{"formula": "2H-AlN", "case": "complex of titanium at the aluminum position and interstitial hydrogen (Ti(Al)–H(i)), charge +1, spin 1/2, about Cs symmetry, nucleus: Al with 4 N at 1.87 to 1.89 Å, 3.16 Å from the atom with the most spin, mean of 2 alike", "xc": "DD-PBE0 on HSE06 geometries", "remark": "this charge is never the stable one", "e²qQ/h of ²⁷Al [MHz]": -2.25, "spin density integrated over the atom's Voronoi cell [electrons]": 0.004}
{"formula": "α-Al2O3", "sg": "R-3c", "case": "interstitial Co, charge 0, spin 1/2, about C1 symmetry, nucleus: Al with 6 O at 1.89 to 1.95 Å, 2.31 Å from the atom with the most spin", "xc": "r2SCAN on HSE06 geometries", "remark": "this charge is never the stable one", "e²qQ/h of ²⁷Al [MHz]": -4.15, "spin density integrated over the atom's Voronoi cell [electrons]": -0.004}